orthorhombic Ba2ZnAs2(110)/tetragonal CuGaSe2(101) heterojunction
functional: r2SCAN+rVV10 with HSE06 band edges
valence band lineup (Ba2ZnAs2 measured from CuGaSe2): 1.10 eV
conduction band lineup (Ba2ZnAs2 measured from CuGaSe2): 0.849 eV